{"compound": "bare Cu(110) surface", "system": "reaction [C6H6N]* + HfCl4 → Cl* + [C6H6N]HfCl3* at a full inhibitor layer of aniline (bound by aniline → C6H6N* + ½ H2; 3.7 per nm²), simulation cell cross-section 1.08 nm²", "method": "r2SCAN+rVV10", "reacting Hf-N distance at the transition state [Å]": 2.09, "reacting Hf-Cl distance at the transition state [Å]": 3.53, "reacting Cl-Cu distance at the transition state [Å]": 2.37, "reacting N-Cu distance at the transition state [Å]": 3.10}
{"compound": "bare Ru(0001) surface", "system": "reaction [C9H15N2]* + HfCl4 → Cl* + [C9H15N2]HfCl3* at a full inhibitor layer of 1,3-diisopropylimidazol-2-ylidene (bound by IiPr → C9H15N2* + ½ H2; 1.9 per nm²), simulation cell cross-section 1.57 nm²", "method": "r2SCAN+rVV10", "reacting Hf-N distance at the transition state [Å]": 2.31, "reacting Hf-Cl distance at the transition state [Å]": 3.02, "reacting Cl-Ru distance at the transition state [Å]": 3.17}